First-principles data

We ran HSE12s+SOC on Ta2NbW5 in Amm2 and found that its mean density of states in a window of roughly ±0.4 eV centred on EF is 0.461 states/eV per atom.
We ran rev-vdW-DF2 on ZrW4Se10 in P-3m1 and found that its mean density of states in a window of roughly ±0.4 eV centred on EF is 0.452 states/eV per atom.
When IrCu12Ga3 in P4/mmm is calculated with SevenNet-0 (machine-learned potential), the single-crystal elastic constant C44 is 30.40 GPa, the Poisson's ratio νH in the Hill approximation is 0.411, the longitudinal acoustic velocity (polycrystalline average) is 4.016 km/s, the vt (polycrystal) is 1.560 km/s and the elastic-constant Debye temperature TD is 226.2 K.
We ran rVV10 on TaNb5C3Te6 in Cm and found that its bulk modulus B is 57 GPa.